Calculations on interstitial O near the interface of amorphous HfO2 on amorphous In2O3 (1.0 Å into the amorphous In2O3 from interface 1, bonded to 1 Hf + 2 In at charge +2, bonded to 2 Hf + 2 In at charge -2) with HISS (remark: one site in one model; a metastable level in HSE06; the glass itself may hold the carrier; the defect moves or rebonds away from this site; not converged with the cell's size; the same calculation in HSE06 missed its lab check) yield a transition level above valence band of amorphous In2O3 (+2/+1) of 2.24 eV.